DFT results

We ran DFT (r2SCAN) on PbSnSe2 (Pmm2) (remark: without LO-TO splitting) and found that its top zone-centre optical mode is 104 cm⁻¹.

We ran DFT (PBE) on KInTe2 (I4/mcm) and found that its electron effective mass m* is 0.29 m₀.

We ran revPBE on AlCoAg (I4mm, no. 107) (biaxially strained by +4.5% in the (001) plane, cell otherwise fixed) and found that its near-Fermi-level density of states (DOS, window half-width ≈ 0.2 eV) is 0.525 states/eV per atom.

We ran DFT (PBE) on InSc3N4 (R-3m, no. 166) (+1.6% equibiaxial strain in (0001)) and found that its directional harmonic mean hole mass ⟨1/mh*⟩⁻¹ is 0.556 m₀, its elastic strain energy is 7.850 meV per atom and its average in-plane stress (σxx + σyy)/2 (tensile > 0) is 6.648 GPa.

When MoSnO4F2 (Pmmm, no. 47) is calculated with DFT (PBE), the a-axis length is 3.842 Å, the unit cell dimension b is 4.141 Å, the c-axis lattice parameter is 7.846 Å, the calculated density is 4.212 g cm⁻³, the mean nearest-neighbour (NN) spacing is 1.918 Å and the shortest F–neighbor distance in the first coordination shell is 2.071 Å.

We ran CHGNet 0.3.0+D3(BJ) (machine-learned potential) on Sn2TiS6 (P-3m1, no. 164) (biaxially strained by +1.6% in the (0001) plane, cell otherwise fixed) and found that its elastic strain energy is 4.832 meV per atom and its average in-plane stress (σxx + σyy)/2 (tensile > 0) is 2.213 GPa.

We ran DFT (PBEsol) on CoRu2Ir (P-6m2, no. 187) (remark: doubtful) and found that its net magnetic moment μ is 0.28 μB/atom.

We ran SevenNet-l3i5 (machine-learned potential) on NbTi7C4 (R3m, no. 160) and found that its cell volume per atom is 13.5 Å3/atom.

We ran DFT (PBEsol) on hexagonal dipalladium silicide (external pressure of 5 GPa) and found that its a-axis length is 6.444 Å, its c-axis lattice parameter is 3.390 Å, its calculated density is 9.844 g cm⁻³ and its mean nearest-neighbour (NN) spacing is 2.445 Å. Experiment gives Pd2Si (C22, P-62m) at ambient pressure a = 6.49, c = 3.43 Å. Experiment gives Pd2Si (P-62m) at ambient pressure a density of 9.6 g/cm³.

When Ti3TaSi2Ge2 (Pmmm, no. 47) is calculated with DFT (PBE), the heat of formation is -0.39 eV atom⁻¹.

When YScN2 (P4/mmm, no. 123) (cell parameters taken from ScInN2) is calculated with DFT (PBEsol), the stiffness matrix element C44 is 145.1 GPa.

When Cs4WTeO6 (P3) (+6.75% shear strain between [1-100] and [11-20]) is calculated with DFT (LDA) (remark: doubtful), the electron effective mass m* is 3.37 m₀.

When HgPb2B2O6 (R-3m, no. 166) is calculated with HSE06@PBE, the theoretical smallest direct gap is 3.452 eV.

We ran DFT (r2SCAN) on Ba3ZrTi2O9 (Pmm2) (at 3 GPa) and found that its electron effective mass m* is 0.82 m₀.

When Ru7Nb5TaTi (Amm2, no. 38) (uniaxial ε_[100] = +2%, ε⊥ = 0) is calculated with DFT (PBE) (remark: doubtful), the elastic strain energy is 7.347 meV per atom.

We ran DFT (PBEsol) on half-Heusler LiCdP (F-43m) (remark: doubtful) and found that its average high-frequency dielectric constant is 11.32 and its long-wavelength index of refraction (isotropic average) is 3.365.